Computed values

r2SCAN with HSE06 band edges gives La_Sr in double perovskite Sr2AlNbO6 (remark: further charges may be stable) a transition level ε(+1/0) measured from the VBM of 3.95 eV and a transition level ε(+1/0) measured down from the CBM of 0.56 eV.

r2SCAN with HSE06 band edges predicts that Vac_Te in trigonal ScAlTeO6 (space group P-31c) (remark: further charges may be stable) has a transition level ε(-2/-4) measured from the VBM of 3.00 eV, a transition level ε(-2/-4) measured down from the CBM of 2.29 eV, a transition level ε(-4/-5) measured from the VBM of 3.47 eV, a transition level ε(-4/-5) measured down from the CBM of 1.83 eV, a transition level ε(-5/-6) measured from the VBM of 3.66 eV and a transition level ε(-5/-6) measured down from the CBM of 1.63 eV.